monoclinic Zr4CoNiPt2 (space group Pm, no. 6); PBEsol; longitudinal speed of sound in a polycrystal 4.613 km/s; transverse speed of sound in a polycrystal 2.018 km/s; elastic Debye temperature 261.8 K
orthorhombic BeZn3Se2S2 (space group Cmm2, no. 35); AM05+U; longitudinal speed of sound in a polycrystal 5.141 km/s; transverse speed of sound in a polycrystal 2.859 km/s; elastic Debye temperature 356.0 K
monoclinic La2Pd6SnGe (space group C2/m, no. 12); PBEsol; longitudinal speed of sound in a polycrystal 3.397 km/s; transverse speed of sound in a polycrystal 1.635 km/s; elastic Debye temperature 201.1 K
tetragonal MnAuZn2 (space group I-4m2, no. 119); PBEsol; longitudinal speed of sound in a polycrystal 3.991 km/s; transverse speed of sound in a polycrystal 1.806 km/s; elastic Debye temperature 249.1 K
orthorhombic In2Al2GaP3S3 (space group Pmm2, no. 25); PBEsol; longitudinal speed of sound in a polycrystal 4.701 km/s; transverse speed of sound in a polycrystal 2.600 km/s; elastic Debye temperature 304.0 K
triclinic Mg2CdHgTeSe3 (space group P1, no. 1); PBEsol; longitudinal speed of sound in a polycrystal 3.524 km/s; transverse speed of sound in a polycrystal 1.645 km/s; elastic Debye temperature 179.8 K
monoclinic Ga6PSb3As2 (space group C2, no. 5); PBEsol; longitudinal speed of sound in a polycrystal 4.513 km/s; transverse speed of sound in a polycrystal 2.603 km/s; elastic Debye temperature 294.1 K
cubic MgNbCo2 (space group Fm-3m, no. 225); SevenNet-0 (machine-learned potential); longitudinal speed of sound in a polycrystal 5.658 km/s; transverse speed of sound in a polycrystal 2.405 km/s; elastic Debye temperature 336.9 K
monoclinic Pd5Ni (space group C2/m, no. 12); r2SCAN; longitudinal speed of sound in a polycrystal 4.808 km/s; transverse speed of sound in a polycrystal 2.322 km/s; elastic Debye temperature 319.1 K
monoclinic Lu4Al3GaC4 (space group Cm, no. 8); PBEsol; longitudinal speed of sound in a polycrystal 5.324 km/s; transverse speed of sound in a polycrystal 3.321 km/s; elastic Debye temperature 442.8 K
orthorhombic Mn5Fe (space group Cmmm, no. 65); PBEsol (remark: doubtful); longitudinal speed of sound in a polycrystal 6.549 km/s; transverse speed of sound in a polycrystal 3.849 km/s; elastic Debye temperature 578.7 K
SnGe2Si3N8 (space group Cc); PBEsol; longitudinal speed of sound in a polycrystal 8.244 km/s; transverse speed of sound in a polycrystal 4.532 km/s; elastic Debye temperature 655.8 K
Sr3Au2Sn2Pb2 (space group Cm); r2SCAN; longitudinal speed of sound in a polycrystal 2.989 km/s; transverse speed of sound in a polycrystal 1.606 km/s; elastic Debye temperature 172.3 K
Cs2K2ZnBiSb (space group R3m); PBEsol; longitudinal speed of sound in a polycrystal 2.233 km/s; transverse speed of sound in a polycrystal 1.236 km/s; elastic Debye temperature 113.8 K
trigonal La6Mn2InGaS14 (space group P3, no. 143); PBEsol (remark: not the ground state); longitudinal speed of sound in a polycrystal 4.352 km/s; transverse speed of sound in a polycrystal 2.347 km/s; elastic Debye temperature 276.6 K
cubic HfFeIrGa (space group F-43m, no. 216); PET-OMat-S (machine-learned potential); longitudinal speed of sound in a polycrystal 4.702 km/s; transverse speed of sound in a polycrystal 2.511 km/s; elastic Debye temperature 340.0 K
IrCo5 (space group Cm); PBEsol; longitudinal speed of sound in a polycrystal 5.936 km/s; transverse speed of sound in a polycrystal 3.269 km/s; elastic Debye temperature 485.9 K
Ca2TaNb3Ru6 (space group I4mm); PBEsol; longitudinal speed of sound in a polycrystal 5.182 km/s; transverse speed of sound in a polycrystal 2.845 km/s; elastic Debye temperature 368.6 K
cubic InNiGe (space group F-43m, no. 216); PET-OMat-S (machine-learned potential); longitudinal speed of sound in a polycrystal 4.141 km/s; transverse speed of sound in a polycrystal 1.849 km/s; elastic Debye temperature 237.6 K
orthorhombic Sc3Ni3Li2ZnAl3 (space group Imm2, no. 44); PBEsol; longitudinal speed of sound in a polycrystal 6.198 km/s; transverse speed of sound in a polycrystal 3.457 km/s; elastic Debye temperature 472.1 K
K2IrO4 (space group C2/m); PBEsol; longitudinal speed of sound in a polycrystal 4.392 km/s; transverse speed of sound in a polycrystal 2.447 km/s; elastic Debye temperature 332.7 K
tetragonal Ti2CoPd (space group P4/mmm, no. 123); PBEsol; longitudinal speed of sound in a polycrystal 5.541 km/s; transverse speed of sound in a polycrystal 2.448 km/s; elastic Debye temperature 343.0 K
La2BiSbO4Te2 (space group Amm2); PBEsol; longitudinal speed of sound in a polycrystal 3.950 km/s; transverse speed of sound in a polycrystal 2.130 km/s; elastic Debye temperature 260.3 K
CuAgAl2S2Te2 (space group P1); PBEsol; longitudinal speed of sound in a polycrystal 4.491 km/s; transverse speed of sound in a polycrystal 2.233 km/s; elastic Debye temperature 260.7 K
rhombohedral TaV2N3 (space group R32, no. 155); HSE06; longitudinal speed of sound in a polycrystal 8.648 km/s; transverse speed of sound in a polycrystal 5.268 km/s; elastic Debye temperature 827.7 K
Sc4Ta2BC3 (space group P1); PBEsol; longitudinal speed of sound in a polycrystal 6.350 km/s; transverse speed of sound in a polycrystal 3.848 km/s; elastic Debye temperature 518.1 K
Zr2ScIr6Co3 (space group C2/m); r2SCAN; longitudinal speed of sound in a polycrystal 4.923 km/s; transverse speed of sound in a polycrystal 2.595 km/s; elastic Debye temperature 350.6 K
tetragonal ordered Ga0.2Al0.8As (space group I-4m2, no. 119); PBEsol; longitudinal speed of sound in a polycrystal 5.584 km/s; transverse speed of sound in a polycrystal 3.164 km/s; elastic Debye temperature 369.4 K
rhombohedral Au3TaSeS3 (space group R3m, no. 160); PBEsol; longitudinal speed of sound in a polycrystal 2.959 km/s; transverse speed of sound in a polycrystal 1.629 km/s; elastic Debye temperature 183.3 K
tetragonal MnAu2Ag (space group I-4m2, no. 119); PBEsol; longitudinal speed of sound in a polycrystal 3.724 km/s; transverse speed of sound in a polycrystal 1.662 km/s; elastic Debye temperature 220.6 K
orthorhombic Cs2MgBrCl3 (space group Immm, no. 71); PBEsol; longitudinal speed of sound in a polycrystal 2.986 km/s; transverse speed of sound in a polycrystal 1.575 km/s; elastic Debye temperature 164.9 K
cubic TiVMoPt (space group F-43m, no. 216); PET-MAD-S 1.6 (machine-learned potential); longitudinal speed of sound in a polycrystal 5.247 km/s; transverse speed of sound in a polycrystal 2.612 km/s; elastic Debye temperature 355.9 K